* Be2SnSiAs4 (space group I-4), (112) face: DFT-r2SCAN (remark: may be polar) surface energy 1.02 J/m²
* In4Te3S (space group P63mc): TASK calculated VBM–CBM gap 1.11 eV
* ScGe (space group Cmcm), (101) surface: DFT-r2SCAN surface energy 1.09 J/m²
* PtGaGe (space group Pnma): r2SCAN, for the best-conducting or the mean polarisation first plasmon energy E_p (best-conducting or mean polarisation) 17.57 eV
* CaAl2Ge2O8 (space group P-3): DFT-r2SCAN net magnetization 0.00 μB per atom
* AgZn3 (space group P-6m2): DFT-r2SCAN volume per atom 15.0 Å3/atom
* Co2AlB2 (space group Cmmm): DFT-r2SCAN net magnetization 0.00 μB per atom
* ScInTe3 (space group Cmc21): Meep, on r2SCAN with the gap of HSE06 metalens zone efficiency at 365 nm 12.2 %
* Pd(HF2)F4 (space group C2/c): DFT-r2SCAN K_0 15 GPa
* Ti4CN (space group P21/c): r2SCAN+rVV10, from the optical spectrum intraband plasma energy ħω_p 3.51 eV
* Sc3MoN4 (space group P2/c): DFT-HSE06 volume per atom 10.8 Å3/atom
* Zr2MoSi2 (space group P4/mbm): DFT-r2SCAN net magnetization 0.00 μB per atom
* Ca7SnN6 (space group Ibam): DFT-r2SCAN net magnetization 0.00 μB per atom
* Cu4ZrTe4 (space group P-43m): DFT-r2SCAN volume per atom 24.9 Å3/atom
* Ca(BrO3)2·H2O (space group P21/c), (110) face: DFT-r2SCAN surface energy 0.33 J/m²
* Tl2Ag2SnTe4 (space group P2/c): DFT-r2SCAN net magnetization 0.00 μB per atom